| compound | method | remark | thermochemical onset at 0 K [eV] |
|---|---|---|---|
| gas-phase dissociative electron attachment e⁻ + SiMe3(OPh) → SiMe3⁻ + OPh | r2SCAN-D4//ωB97X-D3(BJ) | not checked against measurements | 3.35 |
| the gas-phase dissociative electron attachment e⁻ + GeEt → Ge⁻ + C2H5 | r2SCAN-D4//ωB97X-D3(BJ) | not checked against measurements | 0.86 |
| the gas-phase dissociative ionization e⁻ + BClI → BCl⁺ + I + 2 e⁻ | r2SCAN-D4//ωB97X-D3(BJ) | not checked against measurements | 11.88 |
| gas-phase dissociative attachment (e + IrH(PF3)2 → PF3⁻ + IrH(PF3)) | ωB97M-V//ωB97X-D3(BJ) | not checked against measurements | 2.32 |
| gas-phase dissociative electron attachment e⁻ + ZrCl4(PMe3) → ZrCl3(PMe3)⁻ + Cl | r2SCAN-D4//ωB97X-D3(BJ) | not checked against measurements | 3.63 |
| dissociative ionization of gaseous GeCl(NH2)3 to GeCl(NH2)2⁺ + NH2 + 2e⁻ by electron impact | ωB97M-V//ωB97X-D3(BJ) | not checked against measurements | 10.51 |
| Cl⁻ formation from gaseous WF3Cl3 by electron-induced ion-pair dissociation, leaving WF3Cl2⁺ | B2GP-PLYP-D3(BJ)//ωB97X-D3(BJ) | not checked against measurements | 7.88 |
| IrF3 + F⁻ channel of DEA to gaseous IrF4 | CCSD(T)//ωB97X-D3(BJ) | not checked against measurements | 0.46 |